With r²SCAN+rVV10//rev-vdW-DF2, we obtain for the process Mo(NH)F$_{5}$(a) → Mo(HF)NF$_{4}$(a) on a β-Mo$_{2}$N(001) slab terminated by Mo/N (remark: the same calculation in rev-vdW-DF2 missed its lab check; may include the slab's own magnetism; a lower path, on which other bonds change too, may exist) an activation barrier from the adsorbed reactant of 1.40 eV.
With PBEsol, we obtain for CaTiO$_{3}$ perovskite ((110) film clamped to the lattice of SrRuO3, space group Pna21, pseudocubic axes a ≤ b) (remark: the same calculation in PBEsol on the r2SCAN+rVV10 structure missed its lab check) an optical permittivity along a of 6.13, an optical permittivity along b of 6.13 and an optical permittivity along c of 5.69.
With r2SCAN, we obtain for a Ga atom (bonded to 4 O; 3.35 Å from the defect) at interstitial H (charge +1; as a hydroxyl; nearest metals Ga at 2.5 Å, Ga at 2.6 Å, Ga at 2.9 Å, Ga at 3.0 Å and Ga at 3.3 Å) in amorphous Ga2O3 (remark: not checked against measurements; a learned potential made the glass; without the cell's charged background, about 0.2 eV higher per unit of positive charge; with the core hole its sign may differ) an initial-state Ga 1s binding-energy shift (relative to its element's mean in the defect-free film) of 0.19 eV and an initial-state Ga 1s binding-energy shift (relative to the same atom without the defect) of 0.03 eV.
Calculations on the surface reaction Ru(CH$_{2}$CHCHCH)(CO)$_{3}$_ads → Ru(CO)$_{3}$_ads + CH$_{2}$CHCHCH_ads over Ru(0001) with harmonic transition-state theory on rev-vdW-DF2 (remark: this method missed its lab check on barriers; the barrier may be far too high, as the path may not begin at the reactant's lowest pose) yield a log10 of the forward rate constant in s⁻¹ (200 °C) of 7.6, a log10 of the forward rate constant in s⁻¹ (300 °C) of 8.8, a log10 of the forward rate constant in s⁻¹ (400 °C) of 9.6 and a log10 of the backward rate constant in s⁻¹ (300 °C, per site at unit coverages) of 7.4.
Calculations on a surface Zn atom (bonded to 3 O, and to N of the adsorbate; 1.6 Å below the adsorbate-free surface's top heavy atom) beside intact adsorbed In(NMe2)3 on bare a-InGaZnO$_{4}$ (adsorbed at an areal density of 0.86/nm²) with r²SCAN ΔSCF on r²SCAN+rVV10 geometries (remark: its lab check passed, but had no case like this; one small patch, and a learned potential made the glass) yield a core-level Zn 2p3/2 binding-energy shift (relative to the substrate's own line) of 0.26 eV, an initial-state part of the Zn 2p3/2 shift (relative to the substrate's own line) of 0.36 eV and a final-state (screening) part of the Zn 2p3/2 shift (relative to the substrate's own line) of -0.10 eV.
Calculations on an Al atom (bonded to 6 O at 1.80 to 2.19 Å; 2.0 Å into the amorphous Al2O3 from the interface) in a stack of Al$_{2}$O$_{3}$ on GaAs(001) with Ga termination with PBEsol ΔSCF on HSE06 geometries (remark: atoms' shifts narrowly missed their lab check; one small model of the interface; the frozen core made Al's shifts 12% off in test molecules) yield a core-level Al 2p binding-energy shift (relative to the mean line inside the amorphous Al2O3) of -1.00 eV, an initial-state part of the Al 2p shift (relative to the mean line inside the amorphous Al2O3) of -0.67 eV and a final-state (screening) part of the Al 2p shift (relative to the mean line inside the amorphous Al2O3) of -0.33 eV.
Calculations on the decomposition of adsorbed Ru(CH$_{3}$CH(CH$_{2}$)CH$_{3}$)Cl(CO)$_{3}$ to adsorbed Ru(CH$_{3}$C(CH$_{2}$)CH$_{3}$)Cl(CO)$_{3}$ and an adsorbed hydrogen atom on the aluminum-terminated (100) surface of RuAl with RPBE//rev-vdW-DF2 (remark: this method puts whole depositions too far uphill) yield a reaction energy (each species adsorbed separately) of 0.40 eV.
With r2SCAN, we obtain for P at the Hf position in t-HfO$_{2}$ (remark: this charge state isn't settled) a distance from the P atom to its nearest neighbour, O (charge +1) of 1.57 Å, a displacement of the P atom from the lattice site (charge +1) of 0.00 Å, a distance from the P atom to its nearest neighbour, O (charge -1) of 1.63 Å, a displacement of the P atom from the lattice site (charge -1) of 0.69 Å, a distance from the P atom to its nearest neighbour, O (charge -3) of 1.74 Å and a displacement of the P atom from the lattice site (charge -3) of 1.03 Å.
Calculations on SiH(NMe2)3 adsorbed on TiN(111), with a full layer of O in the places of the next N (coverage 1.08 per nm², reacted: its Si on 1 O, rearranged, and in the adsorbate 1 Si-H bond opened and 1 N-H bond formed) with vdW-DF2 (remark: not checked against measurements; an idealized termination; other products may be lower) yield a reactive adsorption energy from the gas (negative if exothermic) of -1.34 eV.
With RPBE, we obtain for H$_{2}$S on clean Ti(0001) (adsorbed as the whole molecule, 0.84 per square nanometre) (remark: the same calculation in r2SCAN+rVV10 missed its lab check; the slab's magnetism is unchecked; at best metastable, as a reacted form is lower in r2SCAN+rVV10) an adsorption energy (negative if bound) of -0.57 eV.
Calculations on the reaction Zn(CH3)2(g) → ZnCH3* + CH3* (dissociative adsorption; ZnCH3 goes to the Ga atom and CH3 to the As atom) at the two atoms of one dimer (bare Ga and bare As) on clean GaAs(001)-c(4×4)α (the dimer is the middle one of its block, 1.28 nm² cell) with transition-state theory on HSE06-D3(BJ)//r²SCAN+rVV10 (remark: r2SCAN+rVV10 missed its lab check on barriers; a barrierless path may exist; a lower path may exist) yield a log10 of the rate of crossing the barrier in s⁻¹ (from the gas at 1 Torr, per free site, 400 °C) of 1.6, a log10 of the rate of crossing the barrier in s⁻¹ (from the gas at 1 Torr, per free site, 550 °C) of 1.7, a log10 of the rate of crossing the barrier in s⁻¹ (from the gas at 1 Torr, per free site, 700 °C) of 1.8, a log10 of the rate constant of crossing the barrier in s⁻¹ (from the adsorbed state, 400 °C) of 7.8, a log10 of the rate constant of crossing the barrier in s⁻¹ (from the adsorbed state, 550 °C) of 8.6 and a log10 of the rate constant of crossing the barrier in s⁻¹ (from the adsorbed state, 700 °C) of 9.1.
With harmonic transition-state theory on r²SCAN+rVV10//rev-vdW-DF2, we obtain for SiH$_{3}$OC(CH$_{3}$)(CHC(CH$_{3}$)(O))* → acac* + SiH$_{3}$* on Ir(111) (acac: acetylacetonate) (remark: the same calculation in rev-vdW-DF2 missed its lab check on barriers; the path may rise further; the barrier may be far too high, as the path may not begin at the reactant's lowest pose; it probably has a faster way to split; only an estimate, as no saddle converged; further bonds break past the saddle) a log10 of the backward rate constant in s⁻¹ (300 °C, per site at unit coverages) of -0.1 and a log10 of the reaction probability per collision from the gas (300 °C) of 0.0.
With rev-vdW-DF2, we obtain for Co(PF$_{3}$)$_{4}$ on Co/Si-terminated CoSi(100) with 12.8 preadsorbed Si atoms per nm² (A = 1.56 nm²) a net Bader charge on the adsorbate of -0.29 e, a work function change on adsorption of 0.03 eV and a highest harmonic wavenumber of the adsorbate of 873 cm-1.
Calculations on an O atom (bonded to 3 In and 1 Zn; 2.71 Å from the defect) at interstitial H (charge -1; as H on metal; nearest metals Zn at 1.6 Å, Zn at 1.7 Å, Zn at 2.9 Å, In at 2.9 Å and Ga at 3.0 Å) in a-InGaZnO (In:Ga:Zn = 5:1:3) with r2SCAN (remark: not checked against measurements; a learned potential made the glass; usually not the lowest form at this charge; without the cell's charged background, about 0.2 eV higher per unit of positive charge; with the core hole its sign may differ) yield an initial-state O 1s binding-energy shift (relative to its element's mean in the defect-free film) of 0.18 eV and an initial-state O 1s binding-energy shift (relative to the same atom without the defect) of 0.07 eV.
Calculations on the surface vacancy defect (V_W) on BCC tungsten (211) (unreconstructed surface) with RPBE (remark: not checked against measurements) yield a formation energy (against the bulk) of 1.13 eV.
With r2SCAN, we obtain for V_O + 2 H near the a-Al$_{2}$O$_{3}$/a-InGa$_{3}$Zn$_{2}$O$_{8}$ interface (in the amorphous InGa$_{3}$Zn$_{2}$O$_{8}$, 0.3 Å away from interface 1) (remark: one site in one model; includes a wider rearrangement of the stack; a lower structure may be missing; not checked against measurements) a binding energy (positive if bound) relative to 2 free H atoms (charge +2 before and after) of 5.28 eV and a binding energy (positive if bound) relative to 2 free H atoms (Fermi level at the CBM of amorphous InGa3Zn2O8) of 5.28 eV.